{"formula": "Ir₃Ca₂As₄", "sg": "P4mm", "xc": "rev-vdW-DF2", "remark": "doubtful", "density of states within about 0.2 eV of the Fermi energy [states/eV per atom]": 0.403}
{"formula": "ZnTi₂N MAX phase", "xc": "GGA-PBEsol", "density of states within about 0.2 eV of the Fermi energy [states/eV per atom]": 0.532, "G_VRH [GPa]": 98.70, "VRH-averaged elastic modulus E [GPa]": 243.2, "elastic tensor component C11 [GPa]": 301.7, "elastic tensor component C12 [GPa]": 73.44, "elastic tensor component C13 [GPa]": 87.27}
{"formula": "AuNiAg₂", "sg": "P4/mmm", "xc": "HISS+SOC", "remark": "doubtful: the average over energy may be far from the value at the Fermi level itself, and can even change the other way", "density of states within about 0.2 eV of the Fermi energy [states/eV per atom]": 0.302}
{"formula": "W₃HfC₂N₂", "sg": "C2/m", "xc": "LDA", "density of states within about 0.2 eV of the Fermi energy [states/eV per atom]": 0.237}
{"formula": "BiSn₃", "sg": "I4̄2d", "xc": "r²SCAN", "density of states within about 0.2 eV of the Fermi energy [states/eV per atom]": 0.460}
{"formula": "SnCu₅", "sg": "R32", "case": "+0.75% shear strain between [1-100] and [0001]", "xc": "GGA-PBEsol", "density of states within about 0.2 eV of the Fermi energy [states/eV per atom]": 0.279, "E_strained − E_unstrained [meV/atom]": 0.121, "shear stress component [GPa]": 0.384}
{"formula": "CuAgIn₅", "sg": "I4mm", "xc": "HSE", "density of states within about 0.2 eV of the Fermi energy [states/eV per atom]": 0.377}
{"formula": "Al₂AgS₄", "sg": "P4̄2m", "xc": "GGA-PBEsol", "density of states within about 0.2 eV of the Fermi energy [states/eV per atom]": 0.554}
{"formula": "InIr₄Ca₂Ge₃", "sg": "P4̄m2", "case": "-2.4% uniaxial strain along [001]", "xc": "HISS", "density of states within about 0.2 eV of the Fermi energy [states/eV per atom]": 0.304, "E_strained − E_unstrained [meV/atom]": 2.495, "stress along the uniaxial loading direction (positive for tension) [GPa]": -2.224}
{"formula": "ZnMo", "sg": "I4/mmm", "case": "-1% biaxial strain in the (100) plane", "xc": "GGA-PBEsol", "density of states within about 0.2 eV of the Fermi energy [states/eV per atom]": 0.384, "E_strained − E_unstrained [meV/atom]": 3.178, "average in-plane stress (σxx + σyy)/2 (tensile > 0) [GPa]": -3.501}
{"formula": "TiHfP", "sg": "P6̄2m", "case": "+0.5% uniaxial strain along [11-20]", "xc": "r²SCAN", "density of states within about 0.2 eV of the Fermi energy [states/eV per atom]": 0.856, "E_strained − E_unstrained [meV/atom]": 0.301, "stress along the uniaxial loading direction (positive for tension) [GPa]": 1.195}
{"formula": "U2PtC2", "sg": "I4/mmm", "xc": "HISS", "density of states within about 0.2 eV of the Fermi energy [states/eV per atom]": 0.168, "spin polarisation of the electronic states near the Fermi level [%]": 41.61, "max. atomic spin moment ms [μB]": 1.661}
{"formula": "CuAg6Sn2", "sg": "P-62m", "xc": "SG4", "remark": "doubtful: the k-mesh, or the interpolation on it, may be too coarse", "density of states within about 0.2 eV of the Fermi energy [states/eV per atom]": 0.246}
{"formula": "AlZnTi", "sg": "P6₃/mmc", "case": "+2% uniaxial strain along [1-100]", "xc": "LDA", "remark": "doubtful", "density of states within about 0.2 eV of the Fermi energy [states/eV per atom]": 0.505}
{"formula": "UCuAs2", "sg": "P4/nmm", "case": "+1.5% biaxial strain in the (001) plane", "xc": "OFR2", "density of states within about 0.2 eV of the Fermi energy [states/eV per atom]": 0.982, "spin polarisation of the electronic states near the Fermi level [%]": 73.00, "max. atomic spin moment ms [μB]": 2.098}
{"formula": "TaV5Rh2", "sg": "P-4m2", "case": "+2% biaxial strain in the (001) plane, other dimensions held", "xc": "GGA-PBEsol", "remark": "doubtful: the average over energy may be far from the value at the Fermi level itself, and can even change the other way", "density of states within about 0.2 eV of the Fermi energy [states/eV per atom]": 0.840}
{"formula": "MnFe", "sg": "Pm3̄m", "xc": "revTPSS", "density of states within about 0.2 eV of the Fermi energy [states/eV per atom]": 1.255, "mean Fermi speed [10⁵ m/s]": 3.203, "spin polarisation of the electronic states near the Fermi level [%]": 44.07}
{"formula": "Ru₇Ni", "sg": "P6̄m2", "xc": "mTASK", "density of states within about 0.2 eV of the Fermi energy [states/eV per atom]": 1.036}
{"formula": "SnCoNi₂", "sg": "F4̄3m", "xc": "r²SCAN", "density of states within about 0.2 eV of the Fermi energy [states/eV per atom]": 0.844, "mean Fermi speed [10⁵ m/s]": 4.061, "spin polarisation of the electronic states near the Fermi level [%]": -50.43, "max. atomic spin moment ms [μB]": 1.676}
{"formula": "VMn2Si", "sg": "P4/mmm", "case": "+3% biaxial strain in the (001) plane", "xc": "GGA-PBEsol", "density of states within about 0.2 eV of the Fermi energy [states/eV per atom]": 0.760, "mean Fermi speed [10⁵ m/s]": 2.427, "spin polarisation of the electronic states near the Fermi level [%]": -58.42, "max. atomic spin moment ms [μB]": 0.602, "magnetocrystalline anisotropy energy E_MCA (positive favors an easy axis) [meV/atom]": -0.021, "K_MCA (> 0 for an easy axis) [MJ/m³]": -0.300}
{"formula": "SnY₂C", "sg": "P6₃/mmc", "case": "-2.4% uniaxial strain along [11-20]", "xc": "TM", "density of states within about 0.2 eV of the Fermi energy [states/eV per atom]": 0.374}
{"formula": "Zn₄FeMn", "sg": "Immm", "xc": "r²SCAN", "density of states within about 0.2 eV of the Fermi energy [states/eV per atom]": 0.351, "spin polarisation of the electronic states near the Fermi level [%]": -38.65, "max. atomic spin moment ms [μB]": 3.818}
{"formula": "Cr₅V₃", "sg": "Im3̄m", "xc": "AM05", "density of states within about 0.2 eV of the Fermi energy [states/eV per atom]": 0.616}
{"formula": "HfSiC₂", "sg": "Pmm2", "xc": "r²SCAN+rVV10", "density of states within about 0.2 eV of the Fermi energy [states/eV per atom]": 0.342, "mean Fermi speed [10⁵ m/s]": 6.128}
{"formula": "Li₃Ag₅", "sg": "P4/mmm", "case": "-0.5% biaxial strain in the (110) plane", "xc": "GGA-PBEsol", "density of states within about 0.2 eV of the Fermi energy [states/eV per atom]": 0.337, "E_strained − E_unstrained [meV/atom]": 0.238, "average in-plane stress (σxx + σyy)/2 (tensile > 0) [GPa]": -0.298}
{"formula": "CuIrRuNb", "sg": "Pmmm", "xc": "vdW-DF", "density of states within about 0.2 eV of the Fermi energy [states/eV per atom]": 0.986, "mean Fermi speed [10⁵ m/s]": 2.731}
{"formula": "Ni₅Pd₂Fe₂", "sg": "C2/m", "case": "+3% biaxial strain in the (010) plane", "xc": "GGA-PBEsol", "density of states within about 0.2 eV of the Fermi energy [states/eV per atom]": 0.858, "spin polarisation of the electronic states near the Fermi level [%]": -62.08, "max. atomic spin moment ms [μB]": 2.919, "E_strained − E_unstrained [meV/atom]": 12.14, "average in-plane stress (σxx + σyy)/2 (tensile > 0) [GPa]": 5.064}
{"formula": "Ni₂Cu₂PtFe₂", "sg": "C2/m", "xc": "GGA-PBEsol", "density of states within about 0.2 eV of the Fermi energy [states/eV per atom]": 0.830, "spin polarisation of the electronic states near the Fermi level [%]": -58.67, "max. atomic spin moment ms [μB]": 2.767}
{"formula": "WTiN₂", "sg": "P3m1", "case": "+1.6% uniaxial strain along [1-100]", "xc": "GGA-PBEsol", "density of states within about 0.2 eV of the Fermi energy [states/eV per atom]": 0.607, "E_strained − E_unstrained [meV/atom]": 1.288, "stress along the uniaxial loading direction (positive for tension) [GPa]": 2.301}
{"formula": "Ir₂Te", "sg": "P6₃/mmc", "case": "on the lattice of Pt2Te", "xc": "MS2", "density of states within about 0.2 eV of the Fermi energy [states/eV per atom]": 1.255}
{"formula": "ReMoTiS₆", "sg": "Cm", "xc": "HSE", "remark": "doubtful: the run may have ended in a false, metastable or unconverged electronic or spin state", "density of states within about 0.2 eV of the Fermi energy [states/eV per atom]": 0.075}
{"formula": "Sn₂Cd₂Se₃Te", "sg": "P4mm", "xc": "LAK", "density of states within about 0.2 eV of the Fermi energy [states/eV per atom]": 0.092}